Computed values

compound  symmetry  method  remark  formation energy [eV per atom]  observed
SnPbSr2O6  C2/m, monoclinic  PBE  -  -1.96  -
VReS4  P-6m2, hexagonal  SevenNet-0 (machine-learned potential)  doubtful: it includes the strain energy of another functional's geometry  -0.60  -
Nb2HfSi6  C222  PBEsol  -  -0.65  -
GaIn2BiO6  R3, rhombohedral  r2SCAN  -  -1.70  -
NbLiO3  R3m, rhombohedral  AM05  -  -2.46  NbLiO3 (R3c): formation enthalpy = -1338 kJ/mol, or -2.774 eV/atom
ScLuAl2O6  P21/c  PBEsol  -  -3.17  -
W2CoNi  P4/mmm  WC  not the ground state; doubtful: it includes the strain energy of another functional's geometry  0.22  -
Pb2C  Imma, orthorhombic  LDA  -  0.77  -
CuCo3  P4/mmm, tetragonal  PBEsol  -  0.10  -
ordered Pb3SnSe3.5Te0.5  Pm, monoclinic  r2SCAN  doubtful: it includes the strain energy of another functional's geometry  -0.57  -
ScYO3  Pm-3m, cubic  MACE-MPA-0 (machine-learned potential)  -  -3.21  -
ordered Ga0.25Al0.75Sb  Pmm2, orthorhombic  r2SCAN  -  0.09  -
BiCuS2  Pnma, orthorhombic  PBEsol  -  -0.32  formation enthalpy = -138.2 kJ/mol, or -0.3581 eV/atom (298 K, EMF)
NiPt3Ti4Si8  Pm, monoclinic  PET-OMat-S (machine-learned potential)  -  -0.50  -
TaWReP3  Cm  vdW-DF-cx  -  -0.52  -
Bi2Au  P6/mmm, hexagonal  PBE  -  0.21  -